| Compound | Symmetry | Case | Theory | Remark | Result |
|---|---|---|---|---|---|
| ZrRu₂Si₂ | - | (100) slab, thickness ≈ 8 Å, indices referred to the ordered cell, Ni substituted for the outermost Ru | PBEsol | - | density of states N(E) averaged over approximately E_F ± 0.2 eV 0.751 states/eV per atom; spin polarization near E_F 3.75 %; highest spin magnetic moment among all atomic sites 0.134 Bohr magnetons |
| La₂WN₄ | No. 70 | - | BEEF-vdW | doubtful: it includes the strain energy of another functional's geometry | E_form -1.21 eV per atom |
| PtNiZn3 | C2/c | (001) surface, 4.3 Å film | PBEsol | - | E_vac − E_F 4.69 eV |
| Nb₂WSi₂ | No. 127 | - | SevenNet-0 (machine-learned potential) | - | V/N 15.7 Å^3/atom |
| RbMgBiCl6 | P312 | neutral Cl vacancy, 27-atom cell | HSE06 | - | calculated maximum gap around the Fermi energy 2.279 eV; calculated HOMO-LUMO energy gap ΔE_HL 1.871 eV; total spin moment m_s of the cell 1 Bohr magnetons; highest spin magnetic moment among all atomic sites 0.440 Bohr magnetons |
| Ti₂Ta₂Ru₃Cu | No. 160 | Ni_Cu center, sublattice concentration 1/4 | PBEsol | - | substitutional energy -0.58 eV |
| MgAg₂SnSe₄ | No. 82 | Bi_Sn center, sublattice concentration 1/4 | MACE-MPA-0 (machine-learned potential) | - | substitutional energy 0.77 eV |
| Ti₂Co₃Ge | No. 194 | Al_Ge center, sublattice concentration 1/6 | HSE06 | - | density of states N(E) averaged over approximately E_F ± 0.4 eV 0.616 states/eV per atom |